Computed values

Task: estimate the r²SCAN on r²SCAN+rVV10 geometries result for a surface O atom (bonded to 3 Al, and to Al of the adsorbate; 2.7 Å below the adsorbate-free surface's top heavy atom) beside the adsorbed product of the step O-H* + AlMe2(OiPr) → O-AlMe(OiPr)* + CH4 on chlorinated α-Al2O3(0001) (5.1 terminal Cl/nm², 5.1 bridging OH/nm²) (surface concentration Γ = 0.73 nm⁻²) (remark: the product may have lower forms).
Answer: Bader charge of O (ground state) -1.69 e and Bader charge of O (with the core hole, counting its charge) -0.97 e

Task: estimate the r²SCAN result for a Ca–Al defect pair (Ca_Hf–Al_Hf) in m-HfO2 (q = -3).
Answer: Bader charge of O (one atom 0.9 Å from the defect's centre) -1.44 e, Bader charge of O (one atom 2.2 Å from the defect's centre) -1.38 e, Bader charge of O (one atom 2.3 Å from the defect's centre) -1.40 e, Bader charge of O (one atom 2.5 Å from the defect's centre) -1.35 e, Bader charge of Hf (one atom 2.8 Å from the defect's centre) 2.62 e and Bader charge of Hf (one atom 3.0 Å from the defect's centre) 2.64 e